Simulation summary

Q: What does r2SCAN molecular dynamics give for a primary knock-on nitrogen atom in Si₃N₄ (β-Si₃N₄ lattice, threefold-axis site, 3 Si nearest neighbours, 182-atom supercell, 0 K, recoil roughly along a bond, 3° off it, toward that neighbour, 3° from the closest bond direction, 87° from the c axis, line passing 0.1 Å from the Si atom 1.7 Å ahead, one trajectory after a 51.4 eV kick)?
A: The kinetic energy of the struck atom (at 26.03 fs) is 6.32 eV, the kinetic energy of the struck atom (at 39.06 fs) is 1.39 eV, the kinetic energy of the struck atom (at 58.71 fs) is 0.14 eV, the kinetic energy of the struck atom (at 89.22 fs) is 0.41 eV, the kinetic energy of the struck atom (at 130.96 fs) is 0.33 eV and the kinetic energy of the struck atom (at 196.8 fs) is 0.14 eV.